{"formula": "CaZn5", "sg": "P6/mmm", "case": "on the lattice of CaPd5", "xc": "PBEsol", "near-Fermi-level density of states (DOS, window half-width ≈ 0.2 eV) [states/eV per atom]": 0.371}
{"formula": "SiC", "sg": "P-6m2", "xc": "PET-OMAD-S (machine-learned potential)", "elastic stiffness constant C44 [GPa]": 82.61, "Poisson's ratio (Voigt–Reuss–Hill average)": 0.210, "polycrystalline longitudinal sound velocity [km/s]": 11.07, "aggregate shear-wave velocity VS [km/s]": 6.701, "Debye temperature from elastic wave velocities [K]": 995.7, "observed": "SiC (3C, F-43m): Debye temperature = 1200 K; SiC (phase not stated): longitudinal speed of sound = 12.2 km/s (ceramic, average over several tests, plate impact tests), transverse speed of sound = 7.6 km/s (macroscopically isotropic); SiC (α, P63mc): Poisson's ratio = 0.142 (ceramic, 298 K, sintered)"}
{"formula": "NaCl-type BaS", "case": "at 4 GPa", "xc": "PBE0", "computed minimum vertical band gap [eV]": 3.827, "observed": "BaS (NaCl structure, Fm-3m) at ambient pressure: smallest direct gap = 3.94 eV (2 K, at X)"}
{"formula": "RuNiSi2", "sg": "P4/mmm", "xc": "LDA", "remark": "doubtful: it includes the strain energy of another functional's geometry", "ΔHf [eV atom⁻¹]": -0.5}